r2SCAN+rVV10 gives a single Bi adatom at a close-packed step of W(110) (remark: the slab's magnetism may be an artefact) an energy change on moving from the terrace to the foot of the step of -0.363 eV.
DFT-PBEsol gives a lone Zn adatom at a step of Rh(100) whose edge runs along a close-packed row an energy change on moving from the terrace to the foot of the step of -0.329 eV.
RPBE gives a single Sn adatom at a close-packed step of fcc Co(100) an energy change on moving from the terrace to the foot of the step of -0.372 eV.
r2SCAN+rVV10 predicts that a single Ni adatom at an A step (with a square microfacet) of Ti(0001) has an energy change on moving from the terrace to the foot of the step of -0.851 eV.
RPBE gives a single Nb atom adsorbed at the B step edge (triangular microfacet) of Ru(0001) an energy change on moving from the terrace to the foot of the step of -0.584 eV.
r2SCAN+rVV10 predicts that an isolated Ti adatom at the A-type step (square microfacet) of Ag(111) (remark: the adatom is metastable, as it's lower once it enters or rearranges the surface) has an energy change on moving from the terrace to the foot of the step of -0.763 eV.
RPBE gives an isolated Rh adatom at the A-type step (square microfacet) of Al(111) (remark: the adatom is metastable, as it's lower once it enters or rearranges the surface) an energy change on moving from the terrace to the foot of the step of -1.030 eV.
RPBE gives a single Rh adatom at a B step (with a triangular microfacet) of Pd(111) (remark: the adatom is metastable, as it's lower once it enters or rearranges the surface; the slab's magnetism may be an artefact) an energy change on moving from the terrace to the foot of the step of -0.825 eV.
r2SCAN+rVV10 predicts that a single Bi adatom at an A step (with a square microfacet) of Cu(111) has an energy change on moving from the terrace to the foot of the step of -0.861 eV.
RPBE predicts that a lone W adatom at a step of Ta(110) whose edge runs along a close-packed row has an energy change on moving from the terrace to the foot of the step of -1.105 eV.
RPBE predicts that an isolated Zr adatom at the A-type step (square microfacet) of Os(0001) has an energy change on moving from the terrace to the foot of the step of -1.242 eV.
r2SCAN+rVV10 gives a single Cu atom adsorbed at the B step edge (triangular microfacet) of Zn(0001) an energy change on moving from the terrace to the foot of the step of -1.147 eV.
r2SCAN+rVV10 predicts that an isolated Zn adatom at the A-type step (square microfacet) of Re(0001) has an energy change on moving from the terrace to the foot of the step of -0.742 eV.
DFT-PBEsol predicts that a lone Hf adatom at a step of Pt(100) whose edge runs along a close-packed row (remark: the adatom is metastable, as it's lower once it enters or rearranges the surface) has an energy change on moving from the terrace to the foot of the step of -0.490 eV.